[PBE] Ni₂GeSi in Pmm2, (110) face, 6.9 Å thick: avg. NN distance rNN = 2.357 Å, extent of the slab's atomic coordinates along the surface normal = 4.832 Å, shortest interatomic distance d_min = 2.304 Å
[r2SCAN+D3(BJ)] MoSTe in R3m, atomically thin sheet, 4 layers thick: avg. NN distance rNN = 2.519 Å, out-of-plane distance between the outermost atoms = 23.18 Å, mean interlayer spacing ⟨d⟩ = 6.610 Å
[r2SCAN+D3(BJ)] WMoVS₆ in Cm, atomically thin sheet, 1-layer: avg. NN distance rNN = 2.373 Å, out-of-plane distance between the outermost atoms = 3.117 Å, cell length a = 3.178 Å, cell parameter along the b axis = 16.55 Å
[PBE] MnSi2 in I4/mcm, (101) surface, 3.6 Å film (remark: doubtful): avg. NN distance rNN = 2.276 Å, extent of the slab's atomic coordinates along the surface normal = 2.281 Å, shortest interatomic distance d_min = 2.117 Å
[r2SCAN] PbZnSSe in P6₃mc, (10-10) face, 3.4 Å thick: avg. NN distance rNN = 2.445 Å, extent of the slab's atomic coordinates along the surface normal = 1.282 Å, shortest interatomic distance d_min = 2.281 Å
[PBE] NiAl, (110) surface slab, ~14 Å thick, outermost Al replaced by Ti: avg. NN distance rNN = 2.486 Å, out-of-plane distance between the outermost atoms = 12.66 Å, nearest-neighbour distance from a substitution site to the rest of the slab = 2.522 Å
[PBEsol] anatase (TiO₂), (100) face, 7.5 Å thick: avg. NN distance rNN = 1.852 Å, extent of the slab's atomic coordinates along the surface normal = 5.909 Å, shortest interatomic distance d_min = 1.789 Å
[PBE] tetragonal WO3 in P4/ncc, (100) surface, 5.3 Å film: avg. NN distance rNN = 1.778 Å, extent of the slab's atomic coordinates along the surface normal = 4.931 Å, shortest interatomic distance d_min = 1.721 Å
[LDA] rock-salt CdS, (001) face, 13.5 Å thick: avg. NN distance rNN = 2.632 Å, extent of the slab's atomic coordinates along the surface normal = 10.78 Å, shortest interatomic distance d_min = 2.583 Å
[r2SCAN+D3(BJ)] In₂GaSe₃ in P1, atomically thin sheet, 1-layer: avg. NN distance rNN = 2.512 Å, out-of-plane distance between the outermost atoms = 5.138 Å, cell length a = 6.801 Å
[PBEsol] SnSi3CGe3 in Cm, (010) surface, 9.6 Å film: avg. NN distance rNN = 2.166 Å, extent of the slab's atomic coordinates along the surface normal = 8.687 Å, shortest interatomic distance d_min = 1.783 Å
[r2SCAN] InB₃P₂Sb₂ in R3m, (11-20) face, 9.3 Å thick: avg. NN distance rNN = 2.115 Å, extent of the slab's atomic coordinates along the surface normal = 8.423 Å, shortest interatomic distance d_min = 1.866 Å